First-principles data

Within GGA-PBEsol, Mg8(TeO4)(SO4)7 (space group Cmm2) is found to have a shear modulus of 46 GPa and a Young's modulus of 111 GPa.
Within r²SCAN, orthorhombic Ce4PdO9 (space group Fmmm) is found to have a shear modulus of 69 GPa and a Young's modulus of 183 GPa.
tetragonal ordered Ga0.8Al0.2N (space group I-4) was studied in r2SCAN+rVV10, where its shear modulus equals 115 GPa and its Young's modulus equals 291 GPa.
Within r2SCAN+rVV10, trigonal ordered Ge0.125Si0.875C (space group P3m1) is found to have a shear modulus of 196 GPa and a Young's modulus of 456 GPa.
orthorhombic Rb3Li3Zn3TeS5 (space group Imm2) was studied in r2SCAN+rVV10, where its shear modulus equals 21 GPa and its Young's modulus equals 52 GPa.
Within r²SCAN, hexagonal Ti5Ta3Al2B8C2 (space group P63/mmc) is found to have a shear modulus of 184 GPa and a Young's modulus of 432 GPa.
Within r²SCAN, tetragonal Mg2AlO2N (space group I4/mmm) is found to have a shear modulus of 163 GPa and a Young's modulus of 383 GPa.
Within r²SCAN, tetragonal Ti4TaC4 (space group I4/m) is found to have a shear modulus of 161 GPa and a Young's modulus of 391 GPa.
Sc2CO (space group R-3m) was studied in r²SCAN, where its shear modulus equals 128 GPa and its Young's modulus equals 308 GPa.
tetragonal Zn3BeS4 (space group I-42m) was studied in r2SCAN+rVV10, where its shear modulus equals 42 GPa and its Young's modulus equals 108 GPa.
orthorhombic ordered Os2Ge0.5Si2.5 (space group P21212) was studied in r²SCAN, where its shear modulus equals 133 GPa and its Young's modulus equals 337 GPa.
Within r²SCAN, monoclinic BaSc6Te8 (space group P2/m) is found to have a shear modulus of 24 GPa and a Young's modulus of 60 GPa.